First-principles data

We ran r²SCAN+D3(BJ) on trigonal Pt5Se6Te4 (#156) (pressure: 1.5 GPa) and found that its relative volume variation is -2.680 %.
We ran HSEsol on MgLaMn2Al (I-4m2) (remark: doubtful: it relaxed to a cell whose proportions differ from the given one's by over 8%) and found that its lowest zone-center optical phonon frequency (negative if imaginary) is 93.53 cm⁻¹.
When rhombohedral Ir4As4TeSe3 (#146) is calculated with GGA-PBEsol, the hole effective mass mh* harmonically averaged over directions is 0.453 m_e, the G_VRH is 101.9 GPa, the Young's modulus (Voigt–Reuss–Hill average) is 254.6 GPa, the frequency of the highest optical mode at Γ in the computed cell is 274.6 cm⁻¹, the mixing enthalpy with respect to P213 IrAsTe and P213 IrAsSe is 20.52 meV/atom and the Poisson's ratio νH in the Hill approximation is 0.249.
When rhombohedral SnPbSc2O6 (#148) is calculated with PET-MAD-S 1.6 (machine-learned potential) (remark: without LO-TO splitting), the highest-frequency Γ mode without LO–TO splitting is 692 cm⁻¹.